DFT results

Q: What does r²SCAN give for B substituting for Si in plane 4 (site 1, 4 Si neighbors) at the a-Ti₀.₅₀Si₀.₅₀/Si interface, sample 5?
A: The excess volume introduced by the dopant is -11.1 Å^3, the remaining energy difference once the dopant is removed is 0.00029 eV and the size of the volume change retained after the dopant is taken out is 0.082 Å^3.